crystal; case; method; remark; log10(rate on TiN(100) / rate on SiO₂) at 150 °C
TiN(100) (bare) versus OH-terminated a-SiO₂ at 4.1 per nm²; "initial uptake of bis(tert-butylimido)bis(dimethylamido)molybdenum after the inhibitor butanal (100 Pa; a layer with a one-molecule gap in each cell wherever it stays), precursor at 10 Pa"; transition-state theory on r2SCAN+rVV10 (no better than guessing on published processes); "this method missed its lab check on sticking probabilities; first steps on ideal surfaces, not a film's selectivity; one patch of a glass that a learned potential made; the slab has a lower form; this approach missed its lab check on selectivity; uptake on SiO2 may be too high; uptake on TiN(100) is rough"; -27.3